[HSE06] TiSn3O8 in C222: mean distance from Sn to its 6 nearest neighbours = 2.052 Å
[r2SCAN+D3(BJ)] Sn2ZrSe5Te in Cm, no. 8: mean distance from Sn to its 6 nearest neighbours = 2.771 Å
[r²SCAN] Sn2Pb2S3Se in Pmmm, no. 47: mean distance from Sn to its 6 nearest neighbours = 2.975 Å
[HSE06] Zr3SnO8 in Cm, no. 8: mean distance from Sn to its 6 nearest neighbours = 2.082 Å, mean distance from Zr to its 6 nearest neighbours = 2.115 Å
[r2SCAN+D3(BJ)] TiSn2S6 in C2/m, no. 12: mean distance from Sn to its 6 nearest neighbours = 2.554 Å